DFT results

Formula  Symmetry  System  Theory  Result  observed
MgGeP2  P-4m2  point defect V_Mg×, supercell of 32 atoms  r2SCAN  calculated maximum gap around the Fermi energy 0.366 eV; calculated electronic gap between occupied and empty levels 0.000 eV  undoped MgGeP2 (sphalerite, F-43m): band gap 2.0 eV
ScCo2ZnGe2  P-3m1  -  PBEsol  lowest q = 0 optical phonon frequency ν_opt (minus sign if imaginary) 134.2 cm^-1  -